Calculated properties

The (110) surface of Ni2Zn3Ge in Fd-3m (ending in NiZn2 over Ge and, on the other side, ending in Ni2Zn2Ge over NiZn2) was studied in DFT-r2SCAN, where its average surface energy equals 1.43 J m⁻² and its mean surface stress (f_xx + f_yy)/2 (tension positive) equals 1.4 N/m.

Within DFT-HSE06, carbon replacing oxygen in tetragonal NaPrO2 in I41/amd (remark: further charges may be stable; 4f levels left out) is found to have a (+4/0) level relative to the valence band maximum of 2.55 eV, a (+4/0) level's depth below the conduction band minimum of 2.19 eV, a (0/-1) level relative to the valence band maximum of 2.88 eV, a (0/-1) level's depth below the conduction band minimum of 1.86 eV, a (-1/-2) level relative to the valence band maximum of 3.78 eV and a (-1/-2) level's depth below the conduction band minimum of 0.96 eV.

Within DFT-r2SCAN, the (101) surface plane of β-BaZn2P2 (top layer a half-occupied layer of Ba, then Zn) is found to have a surface energy σ of 0.68 J m⁻².

Within r2SCAN+U, the (10-17) surface plane of α-sodium ferrite (top layer a half-occupied layer of Na, then O) is found to have an outward relaxation of surface Na atoms relative to the slab center of 0.07 angstrom.

Within DFT-r2SCAN, the (010) surface plane of orthorhombic CaMg2Au in Cmcm (top layer Ca, then 2 Mg) is found to have an electron work function of 2.72 eV.

Within r2SCAN with HSE06 band edges, chromium replacing zinc in zinc-blende ZnSe in F-43m is found to have a PL FWHM (300 K, electron capture, initial charge +1) of 0.30 eV.

An aluminum vacancy defect in rhombohedral GaAlO3 in R32 was studied in DFT-HSE06, where its PL FWHM (300 K, electron capture, initial charge -2) equals 0.78 eV.

Within DFT-r2SCAN, tin replacing indium neighboring phosphorus on the indium site in zinc-blende indium(III) phosphide is found to have a pair binding energy for P_In^{+2} + Sn_In^{+1} ⇌ (P_In–Sn_In)^{+3} (energy cost of separating the pair) of -0.56 eV, a pair binding energy for P_In^{+1} + Sn_In^{+1} ⇌ (P_In–Sn_In)^{+2} (energy cost of separating the pair) of -0.13 eV and a pair binding energy for P_In^{0} + Sn_In^{+1} ⇌ (P_In–Sn_In)^{+1} (energy cost of separating the pair) of 0.27 eV.

The (010) surface plane of orthorhombic Hf2N (dihafnium nitride) in Pnnm (top layer a half-occupied layer of N, then Hf) was studied in DFT-r2SCAN, where its surface energy σ equals 2.51 J m⁻².

Within r2SCAN+rVV10 with HSE06 band edges, Cl on O's site in MoO3-II in P21/m (site 2e at 0.23 0.25 0.45) (remark: further charges may be stable) is found to have a luminescence band width at room temperature for capture of a hole by the defect with charge 0 of 0.55 eV.

N on O's site in IrV3O9 in C2/c (site 8f at 0.1 0.39 0.91, in the growth that favours it most) was studied in r2SCAN with HSE06 band edges, where its defect formation energy at the valence band maximum (q = -1) equals 4.14 eV.

Within DD-RSH-CAM, O vacancy in SrVO2(SeO3)F in Pbca (site 8c at 0.13 0.61 0.39) (remark: further charges may be stable) is found to have a (+2/+1) level relative to the valence band maximum of 3.27 eV, a (+2/+1) level's depth below the conduction band minimum of 3.07 eV, a (+1/0) level relative to the valence band maximum of 3.69 eV and a (+1/0) level's depth below the conduction band minimum of 2.65 eV.

Scandium replacing gallium in rhombohedral ZnInGaO4 (IGZO) in R3m (at the chemical potential limit most favorable to the defect) was studied in r2SCAN with HSE06 band edges, where its formation energy (E_F = E_g/2) equals 0.42 eV.

A magnesium vacancy defect in tetragonal AgMg2GaTe4 in I-42m was studied in r2SCAN+rVV10 with HSE06 band edges (remark: further charges may be stable), where its (-1/-2) level relative to the valence band maximum equals 0.94 eV and its (-1/-2) level's depth below the conduction band minimum equals 1.23 eV.

Within r2SCAN with HSE06 band edges, oxygen replacing fluorine in tetragonal AgBi4F13 in I-4 (Wyckoff 2c, x = 0, y = 0.5, z = 0.25) (remark: further charges may be stable) is found to have a zero-phonon line energy E_ZPL for capture of an electron by the defect with charge 0 of 4.18 eV, a relaxation energy E_rel (electron capture, initial charge 0) of 1.41 eV, a ⟨ħω⟩ (e⁻ capture, initial q = 0) of 41 meV, a lower bound to the Huang-Rhys S factor for electron capture at a centre in charge state 0 of 34.6, a classical activation energy for non-radiative electron capture by a centre of charge 0 of 1.35 eV and an emission peak energy for radiative electron capture in charge state 0 of 2.76 eV.

Fluorine replacing selenium in orthorhombic ordered GeSe0.5S0.5 in Pmc21 was studied in r2SCAN+rVV10 with HSE06 band edges, where its (+1/-1) level relative to the valence band maximum equals 0.99 eV and its (+1/-1) level's depth below the conduction band minimum equals 0.57 eV.